Relaxed structures from a DFT study of one CO molecule on free-standing monolayer 1H-MoS2 with a vacancy of one Mo and all its six S neighbours

They can include metastable forms, forms that only their symmetry keeps from distorting, and reference structures, such as a clean host or a free molecule. Many lattices were held, and may come from another functional. Learned potentials proposed many of the starting structures, and made any amorphous part.

A sheet (26 Mo and 48 S atoms, net moment 6 μB), relaxed in r2SCAN+rVV10:
74
Lattice="14.2902 8.2505 0 -14.2902 8.2505 0 0 0 17" pbc="T T F"
S -4.713 4.532 6.949
S -1.552 4.521 6.937
S 1.551 4.521 6.937
S 4.712 4.532 6.949
S -7.916 4.576 6.944
S 7.917 4.576 6.944
S -9.6 7.33 6.931
S -6.358 7.323 6.948
S -3.163 7.339 6.948
S 3.163 7.339 6.948
S 6.358 7.323 6.947
S 9.6 7.33 6.931
S 0 7.351 6.946
S -4.773 10.097 6.949
S 4.773 10.097 6.948
S -3.159 12.898 6.925
S 3.159 12.898 6.925
S -11.361 9.923 6.976
S 11.361 9.922 6.976
S -8.013 10.073 6.955
S 8.013 10.073 6.955
S -1.564 10.155 6.954
S 1.564 10.155 6.954
S 0 13.142 6.988
Mo -4.652 2.693 8.499
Mo 4.652 2.693 8.5
Mo -1.405 2.751 8.499
Mo 1.405 2.752 8.5
Mo -9.524 5.506 8.5
Mo -6.32 5.475 8.5
Mo -3.148 5.484 8.5
Mo 0 5.491 8.5
Mo 3.148 5.484 8.5
Mo 6.32 5.476 8.5
Mo 9.525 5.506 8.5
Mo -11.202 8.057 8.5
Mo 11.202 8.057 8.499
Mo -7.972 8.234 8.5
Mo 7.972 8.234 8.499
Mo -4.765 8.253 8.5
Mo -1.579 8.287 8.5
Mo 1.579 8.287 8.5
Mo 4.765 8.253 8.5
Mo -6.389 10.994 8.5
Mo -3.173 11.036 8.5
Mo 3.173 11.035 8.5
Mo 6.389 10.993 8.5
Mo 0 11.13 8.5
Mo -1.736 13.911 8.5
Mo 1.736 13.91 8.5
S -4.713 4.532 10.05
S 4.713 4.532 10.05
S -11.361 9.923 10.023
S 11.361 9.922 10.023
S -8.013 10.073 10.044
S 8.013 10.073 10.044
S -1.564 10.155 10.046
S 1.564 10.155 10.046
S 0 13.142 10.012
S -1.552 4.521 10.063
S 1.552 4.522 10.063
S -7.916 4.575 10.056
S 7.917 4.576 10.056
S -9.6 7.33 10.069
S -6.358 7.323 10.052
S -3.163 7.338 10.052
S 3.163 7.338 10.051
S 6.358 7.323 10.052
S 9.6 7.33 10.068
S 0 7.351 10.054
S -4.773 10.097 10.051
S 4.773 10.097 10.051
S -3.159 12.898 10.075
S 3.159 12.898 10.075

A sheet (1 C, 26 Mo, 1 O and 48 S atoms, net moment 6 μB), relaxed in r2SCAN+rVV10:
76
Lattice="14.2902 8.2505 0 -14.2902 8.2505 0 0 0 17" pbc="T T F"
S -4.712 4.535 5.688
S -1.55 4.526 5.674
S 1.552 4.525 5.675
S 4.713 4.535 5.689
S -7.916 4.58 5.683
S 7.917 4.579 5.683
S -9.601 7.333 5.67
S -6.357 7.327 5.687
S -3.163 7.342 5.686
S 3.164 7.342 5.687
S 6.358 7.327 5.687
S 9.601 7.333 5.67
S 0.001 7.355 5.684
S -11.363 9.925 5.715
S 11.364 9.926 5.716
S -8.013 10.077 5.695
S -4.772 10.1 5.687
S 4.774 10.101 5.688
S 8.013 10.076 5.694
S -1.563 10.157 5.692
S 1.565 10.158 5.692
S -3.157 12.901 5.664
S 3.159 12.902 5.664
S 0.001 13.146 5.727
Mo -4.651 2.696 7.238
Mo 4.652 2.696 7.24
Mo -1.402 2.757 7.236
Mo 1.403 2.756 7.237
Mo -9.524 5.509 7.239
Mo -6.319 5.479 7.238
Mo -3.146 5.487 7.238
Mo 0.001 5.495 7.238
Mo 3.148 5.487 7.239
Mo 6.321 5.479 7.239
Mo 9.526 5.509 7.239
Mo -11.203 8.058 7.238
Mo 11.205 8.058 7.237
Mo -7.972 8.238 7.239
Mo 7.973 8.238 7.239
Mo -4.765 8.256 7.238
Mo -1.578 8.29 7.238
Mo 1.58 8.29 7.238
Mo 4.766 8.256 7.239
Mo -6.388 10.997 7.239
Mo -3.172 11.038 7.238
Mo 3.173 11.039 7.239
Mo 6.389 10.997 7.239
Mo 0.001 11.131 7.239
Mo -1.735 13.917 7.237
Mo 1.737 13.916 7.237
S 0 13.145 8.748
S -4.711 4.536 8.788
S -1.55 4.525 8.801
S 1.551 4.524 8.801
S 4.713 4.535 8.789
S -7.916 4.58 8.795
S 7.918 4.58 8.795
S -9.601 7.333 8.807
S -6.357 7.327 8.79
S -3.162 7.341 8.789
S 3.163 7.342 8.79
S 6.359 7.327 8.791
S 9.603 7.333 8.807
S 0.001 7.355 8.792
S -11.362 9.926 8.761
S 11.362 9.926 8.76
S -8.012 10.076 8.783
S -4.772 10.1 8.79
S 4.774 10.101 8.79
S 8.014 10.076 8.783
S -1.563 10.157 8.784
S 1.565 10.157 8.784
S -3.156 12.902 8.813
S 3.158 12.902 8.813
C 14.049 8.14 10.391
O -0.743 16.01 11.336

A sheet (1 C, 26 Mo, 1 O and 48 S atoms), relaxed in r2SCAN+rVV10:
76
Lattice="14.2902 8.2505 0 -14.2902 8.2505 0 0 0 17" pbc="T T F"
S -1.571 4.514 6.936
S 1.552 4.483 6.937
S 4.732 4.547 6.95
S -4.752 4.568 6.947
S 7.954 4.598 6.949
S -9.606 7.327 6.936
S -6.368 7.34 6.943
S -3.169 7.336 6.948
S 3.165 7.322 6.949
S 9.645 7.364 6.934
S 11.197 10.031 6.926
S -4.757 10.104 6.948
S 4.754 10.087 6.943
S 7.959 10.083 6.942
S 6.351 12.831 6.941
S -3.117 12.908 6.933
S 3.141 12.892 6.931
S -0.004 7.323 6.951
S 6.378 7.333 6.951
S -11.263 9.922 6.952
S -7.982 10.087 6.953
S -1.558 10.145 6.954
S 1.564 10.131 6.951
S 0.027 13.104 6.972
C 0.041 1.327 8.499
Mo -1.565 2.723 8.5
Mo 1.485 2.655 8.499
Mo 4.691 2.708 8.499
Mo -6.349 5.499 8.499
Mo -3.158 5.48 8.499
Mo -0.009 5.451 8.499
Mo 3.147 5.463 8.499
Mo 6.344 5.489 8.499
Mo 9.572 5.537 8.499
Mo -11.207 8.069 8.498
Mo -7.971 8.249 8.499
Mo 4.768 8.249 8.499
Mo 11.23 8.151 8.5
Mo -4.768 8.257 8.499
Mo -1.581 8.275 8.499
Mo 1.577 8.265 8.499
Mo 7.998 8.255 8.499
O 13.45 8.676 8.499
Mo -6.361 11.008 8.499
Mo -3.163 11.046 8.498
Mo 3.165 11.02 8.499
Mo 6.355 10.994 8.499
Mo 9.541 10.982 8.5
Mo 0.013 11.109 8.498
Mo 4.751 13.751 8.498
Mo -1.649 13.894 8.498
Mo 1.706 13.913 8.497
S 4.732 4.547 10.049
S 7.954 4.598 10.049
S -0.004 7.323 10.047
S 3.165 7.322 10.049
S 6.378 7.333 10.048
S -11.263 9.922 10.046
S -7.981 10.087 10.045
S -1.558 10.145 10.043
S 1.564 10.131 10.047
S 0.027 13.105 10.024
S -1.571 4.515 10.064
S 1.551 4.483 10.061
S -4.752 4.568 10.052
S -9.606 7.327 10.061
S -6.369 7.341 10.055
S -3.169 7.336 10.05
S 9.645 7.364 10.064
S 11.196 10.031 10.074
S -4.757 10.104 10.05
S 4.753 10.087 10.055
S 7.959 10.083 10.057
S 6.351 12.831 10.057
S -3.116 12.909 10.063
S 3.141 12.893 10.065
